First-principles data

1. third TS of the aqueous Ge(OH)₃-OGe(OH)₃ + HF reaction (Ge-O bond-breaking pathway, cluster model of GeO₂), 2 further explicit waters, etchant at 1 mol/L, associative path; at this point: Ge-O breaks: B3LYP-D4/C-PCM (remark: the vibrations don't confirm a saddle) Ge-O bond distance (bond to the leaving group) 2.494 Å, imaginary frequency magnitude 9 cm-1
2. second intermediate in the aqueous cleavage of the Ge-O bond of Ge(OH)3-OSiH3 (a cluster model of SiGe's oxide) by H3PO4, 2 further explicit waters, etchant at 1 mol/L, associative path; at this point: adduct: B3LYP-D4/C-PCM Ge-O bond distance (bond to the leaving group) 2.063 Å
3. the first transition state in the aqueous cleavage of the Ge-O bond of Ge(OH)3-OSiH3 (a cluster model of SiGe's oxide) by acid hydrolysis with H3O⁺, no further explicit waters, etchant at 1 mol/L, associative path; at this point: Ge-O forms and H transfer: B3LYP-D4/C-PCM Ge-O bond distance (bond to the leaving group) 1.913 Å, imaginary frequency magnitude 69 cm-1, r(Ge–O, forming) 2.320 Å, attack angle relative to the bond to the leaving group 73 deg
4. second intermediate in Ge–O bond cleavage of Ge(OH)₃-OGe(OH)₃ (GeO₂ cluster model) by H₃PO₄ in water, 4 further explicit waters, etchant at 1 mol/L, associative path; at this point: adduct: B3LYP-D4/C-PCM Ge-O bond distance (bond to the leaving group) 2.074 Å